| Compound | Symmetry | Functional | Density [g/cm³] | Cohesive energy [eV/atom] |
|---|---|---|---|---|
| Cs4Ag2Te3 | Fmm2 | DFT-r2SCAN | 4.03 | 2.59 |